Calculated properties

crystal	space group	system	method	remark	result	measured
ruthenium boride (Ru2B3)	P63/mmc, hexagonal	-	PW91	-	DOS within ~0.2 eV of EF 0.209 states/eV per atom	-
indium gallium phosphide (In2GaP3)	Imm2, orthorhombic	constrained to the In2GaAs3 lattice	DFT (LDA)	-	bulk modulus B0 44 GPa	-
sodium lanthanum tin oxide (NaLaSn2O6)	I-42m, tetragonal	-	DFT (PBEsol)	-	lattice parameter along the a axis 5.603 Å; lattice parameter c 8.202 Å; theoretical density 6.390 g/cm^3; ⟨dNN⟩ 2.143 Å	-
intermetallic ThAu2Al2	P4/nmm, tetragonal	ε_biax = -1.5% in the (110) plane	DFT (r2SCAN)	-	volume 19.8 A^3/atom	-
Hf3LaSrLiO9	P3m1, trigonal	-	SevenNet-0 (machine-learned potential)	without LO-TO splitting	highest optical phonon frequency at Γ 848 cm⁻¹	-
GeSiO4	Ima2, orthorhombic	-	HSE06@PBE	-	computed smallest direct gap 6.142 eV	-
HfSnS2Se2	Pm	+2.4% biaxial strain in the (100) plane, other dimensions held	PBE+D3(BJ)	doubtful	largest S–ligand distance in the first coordination shell 2.840 Å	-
yttrium scandium indium nitride (YSc4InN6)	C2/m, monoclinic	-	PW91	-	computed smallest direct gap 1.510 eV	-
Al2PAs	R3m, rhombohedral	(0001) in-plane biaxial strain of +3%, no out-of-plane cell relaxation	DFT (PBEsol)	-	softest optical mode frequency at q = 0 (negative if unstable) 90.54 cm⁻¹; average ε∞ 9.172	-
iron palladium	Pm-3m, cubic	-	DFT (PBEsol)	not the ground state	lattice parameter along the a axis 3.000 Å; theoretical density 9.979 g/cm^3; ⟨dNN⟩ 2.598 Å; minimum first-shell coordination distance d_min of Fe 2.598 Å; largest Fe–ligand distance in the first coordination shell 2.598 Å	-
hcp aluminum	-	-	PET-OMat-S (machine-learned potential)	-	G_Hill 13.66 GPa; Hill-averaged Young's modulus 38.67 GPa; stiffness matrix element C11 121.7 GPa; stiffness matrix element C12 69.33 GPa; stiffness matrix element C13 53.03 GPa; stiffness matrix element C33 97.93 GPa	Al (fcc, Fm-3m): shear modulus = 26.2 GPa, Young's modulus = 68.9 GPa (298 K)
V2Ti2Si3Ge	Pm, monoclinic	uniaxial strain ∥ [100]: +2.4%	MACE-MPA-0 (machine-learned potential)	-	volume 14.4 A^3/atom	-
SnGeSc2Sb2S8	C222, orthorhombic	ε_biax = +4.5% in the (001) plane	DFT (PBEsol)	-	computed smallest direct gap 0.186 eV	-
In2Zr4BO	P-3m1, trigonal	-	PET-OMat-S (machine-learned potential)	-	G_Hill 41.32 GPa; Hill-averaged Young's modulus 107.8 GPa; stiffness matrix element C11 130.1 GPa; stiffness matrix element C12 56.29 GPa; stiffness matrix element C13 76.49 GPa; stiffness matrix element C33 162.7 GPa	-
intermetallic Al2WMo	C2/m, monoclinic	ε_biax = +2% in the (001) plane	rSCAN	-	DOS within ~0.2 eV of EF 0.480 states/eV per atom; mean magnitude of the group velocity on the Fermi surface 6.488 10⁵ m/s; strain energy Es 13.88 meV per atom; mean in-plane normal stress in the tension-positive convention 7.174 GPa	-
gallium aluminum phosphide (GaAlP2)	P-4m2, tetragonal	ε_biax = -1% in the (001) plane	DFT (LDA)	-	strain energy Es 1.751 meV per atom; mean in-plane normal stress in the tension-positive convention -1.425 GPa	-
SnHfSe2Te2	-	isolated sheet, in-plane strain: +1.2%, biaxial	PET-OMAD-S (machine-learned potential)	-	strain energy Es 2.355 meV per atom; mean normal membrane stress (tension positive) 0.701 N/m	-
intermetallic CoPtNiAl	Pmmm, orthorhombic	-	PET-OMat-S (machine-learned potential)	without LO-TO splitting	highest optical phonon frequency at Γ 306 cm⁻¹	-
cobalt nickel silicide (CoNi3Si4)	Pm, monoclinic	-	DFT (PBEsol)	-	volume 11.7 A^3/atom	-
barium calcium titanium oxide (BaCaTi2O6)	R3m, rhombohedral	-	DFT (PBEsol)	-	electron band mass 0.93 mₑ	-
Sn2VTaS6TeSe	P3m1, trigonal	ε_biax = +2.4% in the (0001) plane	rVV10	-	volume 23.8 A^3/atom	-
NbC	P63mc	at 10 GPa	DFT (r2SCAN)	doubtful: it includes the strain energy of another functional's geometry	enthalpy difference with respect to the zincblende (ZB) structure -77.72 meV per atom	-
Ir2CoGeSi4	Pm, monoclinic	at a pressure of 12 GPa	DFT (PBE)	-	volume 13.6 A^3/atom	-
cadmium manganese telluride (CdMnTe2)	P3m1, trigonal	-	DFT (PBE)	not the ground state	volume 33.8 A^3/atom	-